Calculated properties

When FeSb$_3$SeTe$_3$Y$_8$ (space group No. 166) is calculated with SG4, the N(E) within ~0.4 eV of E$_F$ is 0.571 states/eV per atom.
When a BaCo$_2$Ga$_5$(100) slab (space group No. 71) (6.1 Å thick) is calculated with r2SCAN+rVV10, the γ$_{surf}$ is 1.3 J m⁻².
When Co$_2$NiW (space group No. 119) is calculated with SevenNet-0 (machine-learned potential), the ΔE$_f$ is -0.1 eV per atom.
We ran AM05 on HfRhNi4 (space group F-43m) and found that its N(E) within ~0.4 eV of E$_F$ is 1.426 states/eV per atom.
We ran r2SCAN meta-GGA on a neutral vacancy on the manganese sublattice in Ir$_3$La$_2$Mn (space group No. 166) (vs. pure elements, 24 atoms/cell) and found that its formation enthalpy is 1.7 eV.
We ran mBEEF on ClPrTe (space group No. 129) and found that its ΔE$_f$ is -2.1 eV per atom.
When a TaTiW$_2$(110) slab (space group No. 216) (9.0 Å thick) is calculated with MACE-MPA-0 (machine-learned potential), the γ$_{surf}$ is 2.5 J m⁻².
When iodine on the tellurium site in HgSTeZn (space group No. 186) (substituted fraction x = 1/8) is calculated with AM05 (remark: doubtful: it includes the strain energy of another functional's geometry), the energy of substitution is 0.3 eV.
When a neutral N interstitial in Mg3AgIn12 (space group P4/mmm) (32-atom cell, from the pure elements) is calculated with HSE06 hybrid DFT (remark: doubtful: it includes the strain energy of another functional's geometry), the formation enthalpy is 1.0 eV.
When CrPt$_3$ (space group No. 194) is calculated with MACE-MPA-0 (machine-learned potential), the ΔE$_f$ is -0.2 eV per atom.
We ran PET-OMAD-S (machine-learned potential) on As$_2$Ba$_3$Sb (space group No. 189) and found that its elastic stiffness constant C$_{44}$ is 17.09 GPa, its Poisson's ratio (Voigt–Reuss–Hill average) is 0.300, its polycrystalline longitudinal elastic wave velocity v$_l$ is 3.160 km/s, its polycrystalline shear wave velocity is 1.689 km/s and its Debye temperature derived from elastic moduli is 168.3 K.
When Ba$_2$Ga$_2$Ge$_2$PbPt$_2$Sn (space group No. 5) is calculated with DFT (PBEsol), the polycrystalline longitudinal elastic wave velocity v$_l$ is 3.630 km/s, the polycrystalline shear wave velocity is 1.996 km/s and the Debye temperature derived from elastic moduli is 231.9 K.